Calculated properties

According to r2SCAN+rVV10, orthorhombic lithium bismuth neptunium sulfide LiBiNpS4 (space group Imma) has a formation energy of -1.27 eV per atom. At the r²SCAN level, tetragonal Ti2Ir3In intermetallic (space group P4/mmm) shows a unscreened plasma energy of free electrons of 4.21 eV, a least unscreened plasma energy over polarisations of 4.04 eV, a lowest plasmon of 12.34 eV, a sunlight absorbed by an opaque piece of 43 %, a daylight through a 10 nm film of 17 % and a width of hyperbolic range of 0.00 eV. According to r2SCAN shifted to the HSE06 gap, trigonal gadolinium thulium copper oxide GdTmCu2O4 (space group P-3m1) has a refractive index at long wavelengths of 2.08, an electronic permittivity of 4.34, a refractive index at 589 nm of 2.17, a birefringence at long wavelengths of 0.142, a birefringence at 589 nm of 0.182 and a Abbe number of 16. According to r²SCAN, monoclinic Ag3S2Br2 (space group C2/m) has a plasma frequency of 2.12 eV, a rms Fermi velocity of 3.53 ×10⁵ m/s, a resistivity times mean free path of 41.1 ×10⁻¹⁶ Ω m², a lowest plasma frequency of 1.40 eV, a highest plasma frequency of 2.76 eV and a resistivity times mean free path along best axis of 26.1 ×10⁻¹⁶ Ω m². According to HSE06, monoclinic magnesium chromium bromide Mg2CrBr6 (space group C2/m) has a sizes of the largest moments within atomic spheres (Cr) of 3.57 μB. At the r²SCAN level, hexagonal hafnium chromium aluminum germanide Hf3CrAl3Ge2 (space group P-62m) shows a largest spin moment within a sphere of 2.07 μB. According to r²SCAN, monoclinic sodium cerium silver sulfide Na2CeAg2S4 (space group C2/m) has an electron mass (along b) of 12 m_e. According to r²SCAN, tetragonal strontium copper zinc germanide Sr2CuZn4Ge3 (space group P-4m2) has a volume of 19.5 Å³ per atom. According to r²SCAN, monoclinic lithium samarium thulium selenide Li3Sm2TmSe6 (space group C2/m) has an electron density of states mass of 1.1 m_e, an effective density of conduction states at 300 K of 3.1e+19 per cm³, a distance to the next conduction band of 0.53 eV, a hole mass of 0.76 m_e, a hole density of states mass of 2.0 m_e and an effective density of valence states at 300 K of 7.1e+19 per cm³. According to r2SCAN+U, triclinic Tl2Mn(H2P2O7)2·2H2O (space group P-1) has a mean spins with what they induce (Mn) of 5 μB. According to r²SCAN, hexagonal calcium rhodium boride CaRh3B2 (space group P6/mmm) has a bulk modulus of 207 GPa. At the r²SCAN level, cubic Cu6GaO8Br (space group Fm-3m) shows an energy above hull of 0.0 meV/atom, a cohesive energy of 4.07 eV/atom and a density of 6.01 g/cm³. According to r²SCAN, orthorhombic Hf4AuZn3 intermetallic (space group Pmm2) has a mean Bader basin volume (Hf) of 16.8 Å³, a mean Bader basin volume (Au) of 24.7 Å³ and a mean Bader basin volume (Zn) of 18.6 Å³. At the r²SCAN level, the 193Ir Mössbauer spectrum of YbMnIrGe2 (space group I-4m2) shows an isomer shift against Ir metal (Ir) of -0.30 mm/s. According to r²SCAN, Hf3Cu4Sn4 (space group I-42m) has an electrons per atom (filled shells, Hf 5d) of 3.1, a band centre from the Fermi level (filled shells, Hf 5d) of -2.48 eV, an electrons per atom (filled shells, Cu 3d) of 9.6, a band centre from the Fermi level (filled shells, Cu 3d) of -3.88 eV, an electrons per atom (filled shells, Sn 5s) of 1.4 and a band centre from the Fermi level (filled shells, Sn 5s) of -7.77 eV. According to r²SCAN, tetragonal Ti5Ge2Sb (space group I4/mcm) has a volume of 16.9 Å³ per atom.